DFT results

| compound | theory | remark | ΔE of reaction with adsorbates at infinite separation [eV] |
|---|---|---|---|
| the reaction BCl* + H* → HCl* + B* on Co(0001) | RPBE//rev-vdW-DF2 | not checked against measurements | 2.16 |